formula	space group	theory	result
Ir7Ni2Y3	R-3m	DFT-r2SCAN	interband ε2 (3 eV) 18; interband ε2 (5 eV) 6.1
C6H18N4O4	P21/c	r2SCAN+rVV10	hole mass (at 3° from the normal to the ab plane) 8.6 m_e; hole mass (along b) 10 m_e
Al8GeIr2	C2/m	DFT-r2SCAN	electrons outside the atoms per formula unit 0.53
CaGeSe2	P4/mmm	DFT-r2SCAN	quadrupole coupling size (Ge) 2.62 MHz; highest NQR line (Ge) 0.437 MHz
Cu6InMg	Amm2	DFT-r2SCAN	states at the Fermi level 0.31 per eV per atom
Bi4Mn6O19	I23	r2SCAN+U	quadrupole coupling size (Mn) 11.2 MHz; highest NQR line (Mn) 3.26 MHz
Ga3PtZr4	Pmm2	DFT-r2SCAN	mean Bader charge (Zr) 1.47 e; mean Bader charge (Pt) -2.12 e; mean Bader charge (Ga) -1.26 e
C3H9Br2N	P21/c	r2SCAN+rVV10 shifted to the HSE06 gap	refractive index at long wavelengths 1.68; electronic permittivity 2.82; refractive index at 589 nm 1.70; birefringence at long wavelengths 0.092; birefringence at 589 nm 0.101; Abbe number 42
ZrVI6	P-31m	r2SCAN+U+rVV10	volume 38 Å³ per atom
C9H20Cl2N2O5Pt	P-1	r2SCAN+rVV10	mean Bader charge (N) -1.05 e; mean Bader charge (H) 0.14 e; mean Bader charge (Pt) 1.35 e; mean Bader charge (C) 0.53 e; mean Bader charge (O) -1.17 e; mean Bader charge (Cl) -0.51 e
BiPb3Pt	P42/mnm	r2SCAN+rVV10	states at Fermi level with spin-orbit coupling 0.43 per eV per atom
Lu2PbSe4	Pnma	r2SCAN+rVV10	nearest neighbours (Lu–Se) 2.76 Å; nearest neighbours (Pb–Se) 3.05 Å
Ag2Mg10Sr	Fmmm	DFT-r2SCAN	electrons per atom (filled shells, Ag 4d) 9.9; band centre from the Fermi level (filled shells, Ag 4d) -5.20 eV
Ca4GeS5	I4	DFT-r2SCAN	calculated least direct gap 2.95 eV
MgZr2Pt	P4mm	DFT-r2SCAN	states at the Fermi level 0.47 per eV per atom
Ge2LaMg5	Immm	DFT-r2SCAN	mean Bader basin volume (La) 27.1 Å³; mean Bader basin volume (Mg) 9.8 Å³; mean Bader basin volume (Ge) 45.6 Å³